Calculated properties

glassy InGaZnO4, In atom (bonded to 5 O; to 6 O without the defect; 3.46 Å from the defect) at interstitial H (charge -1; as H on metal; nearest metals Zn at 1.7 Å, Zn at 1.7 Å, Ga at 2.2 Å, In at 2.8 Å and In at 3.0 Å) | HSE06 on r2SCAN geometries (remark: such values missed their lab check, which had only other elements; a learned potential made the glass; usually not the lowest form at this charge) | ¹¹⁵In NQCC (C_Q) 267 MHz